With r2SCAN ΔSCF on r2SCAN+rVV10 geometries, we obtain for a C atom (in C3H7AlO; bonded to H, O and 2 C) of the adsorbed product of the step O-H* + O-AlMe(OiPr)* → (O)2Al(OiPr)* + CH4 (earlier: AlMe2(OiPr) monomer binds at O-H and loses Me as CH4) on amorphous SiO2 bearing 4.1 OH groups per square nanometer (adsorption density 0.69 nm⁻²) (remark: not checked against measurements; one small patch, and a learned potential made the glass; the surface is metastable, as it has a lower form; the product may have lower forms) a C 1s core-level shift with respect to C bound to H, O and 2 C in gas-phase dimethylaluminum isopropoxide of 0.59 eV, an initial-state part of the C 1s shift (relative to C bonded to H, O and 2 C in gaseous AlMe2(OiPr)) of 1.05 eV and a final-state (screening) part of the C 1s shift (relative to C bonded to H, O and 2 C in gaseous AlMe2(OiPr)) of -0.46 eV.